formula; theory; formation energy per atom [eV per atom]; expt.
tetragonal zinc diphosphide; r2SCAN+rVV10; -0.31; formation enthalpy -101.7 kJ/mol, or -0.3513 eV/atom (tetragonal, 298 K)